Simulation summary

Compound & Symmetry & Functional & Cell volume per atom [A^3/atom] \\
\hline
hafnium telluride (Hf$_{3}$Te$_{2}$) & I4/mmm, No. 139 & rev-vdW-DF2 & 24.5 \\